DFT results

Formula  Symmetry  Case  Theory  Remark  Result
zirconium boride (ZrB2)  P6/mmm  In impurity, rich limits set by the pure elements or spontaneous vacancies, ignoring other compounds  optB86b-vdW on r²SCAN geometries  the same calculation in r2SCAN missed its lab check; may not be converged with the cell's size; this route is in doubt  equilibrium activation energy Q for diffusion via Zr vacancies in the Zr-rich limit, measured from its lowest-energy site 11.09 eV; Q (V_Zr mechanism, equilibrium, B-rich, from the most stable site) 7.26 eV
amorphous SiC:H with a hydrogen content of 42 at.% (simulation cell Si40C44H60)  -  reaction Si-CH3 + H2S → Si-SH + CH4 of one molecule with one Si-CH3 bond, at one 1.88 Å bond picked as typical, with the attacked Si bonded to 4 C, and the leaving C to 3 H and 1 Si at angles of 106°, 108° and 120° to the bond  rev-vdW-DF2 on r²SCAN+rVV10 geometries  barely checked against measurements; the glass is a bond-switching model; probably about 0.2 eV too low, to judge by coupled cluster on molecules  ΔE‡ (relative to the separated gas molecule and glass) 2.06 eV; activation energy E_a from the lowest-energy pre-reaction state at the bond 1.55 eV
H-terminated Si(110) (apart from the reaction site)  -  band of the Si-H stretch of SiH bonded to Ge and two Si (one mode per cell) beside the reacting site before the step SiH2Cl2(g) → SiH2Cl* + Cl* (at two bonded surface atoms (bare Ge and bare Ge)), 1.3 nm² cell  r²SCAN+rVV10  -  harmonic frequency ω 2129 1/cm; anharmonic wavenumber ν̃_anh (Morse approximation) 2048 1/cm; harmonic frequency of the deuterated isotopologue (D replacing H) 1531 1/cm
aqueous reduction half-cell reaction [GeF(OH)3(H2O)] + 2 e⁻ ⇌ [GeOF(OH)]²⁻ + 2 H2O  -  -  LC-ωPBE-D3(BJ)/SMD//B3LYP-D4 with no outer waters and a literature proton hydration energy  the same calculation in ωB97M-V/SMD missed its lab check; the method's mean absolute error on like measurements is 0.44 V  E⁰ vs. standard hydrogen electrode -1.26 V
InGaZnO4  P2/m  vacancy of O, Ga and Zn ordered in rows, charge +1, spin 1/2, on the O site with 3 In and 1 Zn at a mean 2.12 Å, about Cs symmetry, nucleus: O with 1 Ga at 1.99 Å and 3 In at 2.18 to 2.23 Å, 2.18 Å from the atom with the most spin, mean of 2 alike  DFT-HSE06  this charge is never the stable one  PAW-sphere p spin population of the atom 0.040 electrons
defective α-AlF3(01-12) surface with one AlF3 added as an ad-unit  -  reaction Al* + 3 F* + NH3(g) → AlF2(NH2)(g) + HF(g) at the added Al atom (originally bonded to 5 F), 1.92 nm² cell  rev-vdW-DF2//r²SCAN+rVV10  r2SCAN+rVV10 missed its lab check on which materials etch  net reaction energy per atom removed 3.68 eV
CH2CH2I on the Ir(111) surface at a hexafluoroacetylacetonate precoverage of 1.9 nm⁻²  -  1.61 nm² cell, hfac: hexafluoroacetylacetonate  rev-vdW-DF2  -  shortest interfacial C–Ir bond, adsorbate C to surface Ir 2.15 angstrom; shortest interfacial I–Ir bond, adsorbate I to surface Ir 2.70 angstrom; longest C–H bond in the adsorbed species 1.11 angstrom; carbon–carbon bond length in the adsorbate 1.48 angstrom; internal C-I bond length of the adsorbate 2.28 angstrom
α-cristobalite SiO2 (101) with silanol number α_OH = 4.9 nm⁻² (single silanols)  -  surface O atom (bonded to Si, and to Si of the adsorbate; 0.1 Å above the adsorbate-free surface's top heavy atom) beside the adsorbed product of the step O-SiH2(NEt2)* + O3 → O-SiH(NEt2)(OOOH)* (earlier: SiH2(NEt2)2 binds at O-H and loses NEt2 as HNEt2), coverage 0.61 per nm²  HSE06 ΔSCF on r²SCAN+rVV10 geometries  its lab check passed, but had no case like this; the product may have lower forms  O 1s BE (vs. E_vac of the adsorbate-free surface, one-point calibration to experiment) 538.03 eV; O 1s BE shift from the substrate signal 0.07 eV
gallium nitride (GaN)  P6_3mc  Co_Ga at an a-type edge threading dislocation, Burgers vector 1/3⟨11-20⟩, line along [0001], glide plane (1-100), core structure: 8 ring, one defect per 10.4 Å of line  DFT-r2SCAN  -  distance between Co and its closest neighboring atom at the core, charge -1 2.02 angstrom; net atomic charge of Co at the dislocation core from Löwdin population analysis, charge state -1 1.24 e; local magnetic moment of Co at the dislocation core, charge state -1 (Hirshfeld partitioning) 2.57 μB; distance r from the core center, most stable site, charge state -1 2.4 angstrom; excess Voronoi volume, in the undecorated dislocation core, of the lowest-energy site for defect charge -1 15.6 %
Si-O scission by HO2⁻(aq) (no O-O scission in the anion, SiO2 modeled as the cluster Si(OSiH3)(OH)F-OSiH3)  -  3 further explicit waters, etchant at 1 mol/L, associative path  r²SCAN-D4/SMD//B3LYP-D4  this method missed its lab check; the change with temperature is unreliable  log10 of the Eyring rate constant per bond (s⁻¹) at 80 °C and 1 M etchant 3.6
rhodium silicide (RhSi)  Pnma  Fe_i migration, axes b < a < c  optB86b-vdW on r²SCAN geometries  not checked against measurements  migration energy along [010] 1.61 eV; in-plane migration barrier, (100) plane 2.02 eV; migration energy for three-dimensional diffusion 2.25 eV; formation energy of the highest transition state for Fe migration, referenced to bulk Fe 3.58 eV
shorted metal-ferroelectric-metal structure of Pca2_1 ZrO2(001) with Ti-terminated TiN(111) as top and bottom electrodes  -  8 cation planes thick, rock-salt TiN strained to fit the film, abrupt single-domain model, polarization counted from cubic fluorite, with 1/2 N added for each outermost cation at its top interface, polarized away from the top interface  spin-polarized r²SCAN+rVV10 on geometries relaxed without spin  not checked against measurements; includes any change in the interface's reconstruction  uncorrected N incorporation energy at the stoichiometric interface, referenced to N2 at 0 K -3.76 eV per N added
single interstitial Mn atom in a-Si3N4  -  charge +3, Fermi level at mid-gap, mean over cells' lowest sites  DD-PBE0 on r²SCAN geometries  not checked against measurements; a learned potential made the glass; charge or spin leaves the guest in some cells; the guest binds to a flaw of the glass in some cells; the glass settled further in some cells  formation energy with μ_Mn set to the energy of an isolated Mn atom -0.30 eV
monoclinic ZrO2  P2_1/c  Sn incorporated on the Zr sublattice, net spin 0 μB at charge 0 and 1 μB at charge -1  DFT-r2SCAN  one charge is never the lowest (negative U); such energies were too low in their lab check  vertical photoionisation energy for electron release from charge state -1 1.31 eV
Ge vacancy near the interface of pseudomorphic Ge on Si(001)  -  5.1 Å into the Ge from interface 1, at a site bonded to 4 Ge  DFT-r2SCAN  one site in one model; one charge is only metastable; the same calculation in HSE06 missed its lab check  Fermi energy relative to the Ge VBM at which charge states 0 and -1 are equally stable -0.12 eV
the aqueous cleavage of the W-O bond of WO2(OH)-OWO2OH (a cluster model of WO3) by HF2⁻  -  6 further explicit waters, etchant at 1 mol/L, a path on which the metal first binds the new group  ωB97M-V/SMD//B3LYP-D4  this method missed its lab check; the metal has fewer neighbors than in many solids, so may react far more easily than its film; the metal may hold too few waters; ωB97M-V's barriers on metals are below measured ones; forms with a further bridge, which can be much lower, were left out  gas-phase electronic contribution to ΔG‡ at 25 °C 111.8 kJ mol⁻¹; continuum solvation contribution to the Gibbs energy of activation at 25 °C -51.2 kJ mol⁻¹; zero-point energy contribution to the Gibbs free energy of activation at 25 °C -7.5 kJ mol⁻¹; finite-temperature enthalpy correction to the Gibbs free energy barrier (without ZPVE) at 25 °C 2.9 kJ mol⁻¹; −TΔS contribution to ΔG‡ at 25 °C -6.8 kJ mol⁻¹
unsupported (010) nanosheet comprising 6 cationic layers of orthorhombic Pca21-HfO2  -  polar axis c, 2×1 cell, bare, doped with 1 Si for Hf per 53 Å² cell, dopants in the outermost cation layer at the face with the higher vacuum level before doping  r²SCAN+rVV10  not checked against measurements; the k-mesh can miss a band edge  I_P at the higher-vacuum-level face (pre-doping) 7.98 eV; ionization potential, face with the lower vacuum level before doping 8.12 eV; electron affinity at the face with the higher vacuum level before doping 3.60 eV; electron affinity at the face with the lower vacuum level before doping 3.74 eV; theoretical band gap (counting any surface states) 4.38 eV
intermetallic NiAl  Pm-3m  Sc diffusion by exchange with a vacancy, on Al's site, paired with a vacancy of Al  PBEsol on r²SCAN geometries  not checked against measurements; an upper bound; activation energies built on it missed their lab check  migration energy for three-dimensional diffusion 2.12 eV; maximum saddle-point energy of the dopant-moving jumps, with the lowest dopant–vacancy pair as zero 1.25 eV
monoclinic HfO2  P21/c  Sc on Hf's site next to Ti on Hf's site, charge 0, spin 1/2, about C1 symmetry, nucleus: O with 2 Hf at 2.04 to 2.05 Å and 1 Sc at 2.12 Å, 2.7 Å from the atom with the most spin  DFT-HSE06  a lower, rearranged state exists  isotropic ¹⁷O hyperfine constant A_iso -7.61 MHz; ¹⁷O anisotropic hfi parameter (A∥ − a)/2 -8.91 MHz; quadrupolar coupling constant χ of oxygen-17 1.06 MHz; η_Q 0.43; spin density integrated over the atom's Voronoi cell 0.051 electrons; atomic s spin population ρ_s (PAW sphere) 0.001 electrons
4H-SiC  -  Ru incorporated on the Si sublattice, 4H polytype, hexagonal (h) Si site, charge +1, 1 unpaired electron, no free-carrier scattering, 1e20 defects/cm³, averaged over directions  PBEsol (partly with r²SCAN force constants) + T-matrix and Boltzmann transport  the same calculation in r2SCAN missed its lab check on dopants that give free carriers; leaves out scattering by the defect's spin or reorientation; rough, as its electronic state depends on the k-points; the force constants are rough; sensitive to a small gap between the defect's levels  lattice thermal conductivity at 300 K with defect scattering from the mass difference only 175 W m⁻¹ K⁻¹
transition state of the gas-phase protolysis Ru(CH2CHCH2)2(cod) + HCl → Ru(CH2CHCH2)(cod)Cl + CH3CHCH2  -  singlet path, step 1 of 2; cod: 1,5-cyclooctadiene  ωB97X-D3(BJ)  -  absolute value of the imaginary frequency 976 1/cm; d(Ru–H) of the additional bond between the reactants 2.13 angstrom; MBO of the extra Ru–H bond between the two reactants 0.14; total Hirshfeld charge of the reactant 1 fragment 0.39 e
Pb on N's site in free-standing monolayer h-BN  -  -  DFT-HSE06  such sites, shapes and spins missed their lab check  total magnetic moment (spin only) in charge state 0 1 μB; distance from Pb to the nearest B atom, charge state q = 0 2.35 angstrom; net Bader charge of Pb in the 0 charge state 0.16 e; total magnetic moment (spin only) in charge state -1 0.0 μB; distance from Pb to the nearest B atom, charge state q = -1 2.33 angstrom; net Bader charge of Pb in the -1 charge state -0.07 e
amorphous Ga-Zn mixed oxide with a molar Ga-to-Zn ratio of 2:1  -  Ga atom (bonded to 4 O; 3.75 Å from the defect) at an O vacancy (charge +2; the missing O was bonded to 2 Ga and 1 Zn; nearest metals Zn at 2.4 Å, Ga at 2.5 Å, Ga at 2.8 Å, Ga at 2.9 Å and Zn at 3.3 Å)  LAK on r²SCAN geometries  such values missed their lab check; a learned potential made the glass  nuclear quadrupole coupling constant C_Q of ⁷¹Ga 15.0 MHz
amorphous In-Zn oxide (In:Zn = 1:1)  -  O atom (bonded to 1 In and 3 Zn; 3.28 Å from the defect) at an O vacancy holding one H (charge +1; as H on metal; the missing O was bonded to 1 In and 2 Zn; nearest metals Zn at 1.7 Å, Zn at 1.9 Å, In at 2.2 Å, Zn at 3.3 Å and Zn at 3.5 Å)  DFT-r2SCAN  such values missed their lab check; a learned potential made the glass  NQCC C_Q for ¹⁷O -2.57 MHz; asymmetry parameter η of the electric field gradient tensor 0.44